DFT results

According to r²SCAN, decohesion at a (100) layer of tellurium atoms substituting for copper in Cu (Fm-3m) (Te at the cleaved surface after relaxation, Te areal density 3.92 nm⁻², i.e. 1 per 4 in-plane primitive cells, uncharged cell, interlayer spacing 1.79 Å at the cut) has a QTAIM atomic charge q(Te) of -0.28 e, a nearest Te–Cu separation of 2.687 Å and a Te height above the topmost host atom of 0.91 Å.